{"formula": "AgHg2GaSe4", "sg": "I-42m", "xc": "DFT-r2SCAN", "mean atomic volume [A^3/atom]": 27.2}
{"formula": "ScIr2AuB2", "sg": "No. 65", "xc": "DFT-PBEsol", "heat of formation [eV/atom]": -0.35}
{"formula": "TaNbVN3", "sg": "No. 8", "xc": "DFT-PBEsol", "mean atomic volume [A^3/atom]": 10.0}
{"formula": "V3Mn2Fe", "sg": "No. 123", "xc": "MACE-MPA-0 (machine-learned potential)", "mean atomic volume [A^3/atom]": 11.9}
{"formula": "GeBi4STe6", "sg": "No. 164", "xc": "rVV10", "mean atomic volume [A^3/atom]": 33.4}
{"formula": "Sr2Si2AsP3", "sg": "No. 5", "xc": "HISS", "remark": "doubtful", "me* [m_e]": 0.41}
{"formula": "Si2SO3", "sg": "No. 5", "xc": "RPA@r2SCAN", "mixing energy relative to SiS2 and SiO2 in the I-42d structure [meV atom⁻¹]": 58.70}
{"formula": "NaPbIrH6", "sg": "No. 216", "xc": "DFT-HSE06", "computed E_gap [eV]": 2.95}